First-principles data

## near-interface Si dangling bond with one Ge and two Si back-bonds at SiO2-covered Si0.5Ge0.5(001) strained to Si, 0.8 Å into the Si0.5Ge0.5 from interface 2, total charge +1, reaction: Si-H + H on an anion → bare Si + H2
DFT-r2SCAN results
remark: one path at one site in one model; the same calculation in HSE06 missed its lab check
saddle-point energy referenced to the lone neutral dangling bond, a free H2 molecule and a hole at the Si0.5Ge0.5 VBM: 1.06 eV
relative energy of the final state (zero = isolated neutral dangling bond + H2 gas + hole at E_V of Si0.5Ge0.5): 0.69 eV